First-principles data

kesterite-type Cu2ZnSnS4, substitutional Cd impurity at the Zn site, sublattice concentration 1/4
functional: PBEsol
a: 5.408 angstrom
c: 10.84 angstrom
mean dopant-site bond length (CN = 4): 2.493 angstrom
ΔV_atom/V_atom: 1.605 %

GeC (P-6m2), sheet, 1 layer
functional: rev-vdW-DF2
cleaving energy: 0.33 J/m2

Hf2ZrSe4Te2 (C2/m, #12), 2D form, layer number N = 1
functional: LDA
calculated band gap: 0.00 eV

Ti2NbVO8 (P1), neutral H interstitial, 36-atom cell
functional: HSEsol
calculated widest band gap in the vicinity of the Fermi level: 1.884 eV
calculated energy gap between occupied and unoccupied states: 0.312 eV
largest on-site spin moment: 1.457 μ_B

MnP-type NiSi (Pnma), (001) surface, 8.3 Å film
functional: PBE
DOS within ~0.2 eV of EF: 0.478 states/eV per atom

monoclinic ZrO2 (P21/c), (001) surface, 10.4 Å film
functional: PBE0@PBE
electron affinity χ: 2.43 eV
experiment: ZrO2 (phase not stated): electron affinity = 2.5 eV

BaSrHfZrO6 (Pmmm)
functional: PBEsol
E_f: -3.37 eV per atom

hafnium platinum silicide (HfPtSi) (Pnma, #62), (010)-oriented surface, d_slab = 5.9 Å
functional: PBE
surface energy γ: 2.23 J/m2

Hf3Zr intermetallic (Pmm2, #25), neutral Hf-on-Zr antisite defect, 32-atom supercell, Hf-rich conditions
functional: PBE
remark: doubtful: it includes the strain energy of another functional's geometry
ΔEf: 0.01 eV

titanium tungsten molybdenum sulfide (Ti2WMoS8) (Pmm2, #25)
functional: PBE+D3(BJ)
mean atomic volume: 17.7 Å³ per atom

WMoS4, Cl substituting for S (next to 1 Mo and 2 W) in a sheet, 1 in 24
functional: GFN1-xTB (tight binding)
calculated energy gap between occupied and unoccupied states: 0.000 eV

AgCuIn4 intermetallic (I422, #97), neutral vacant In site, supercell size: 24 atoms
functional: PBEsol
average nearest-neighbor outward relaxation at the defect site: -0.051 angstrom
largest displacement magnitude among host-lattice atoms: 0.312 angstrom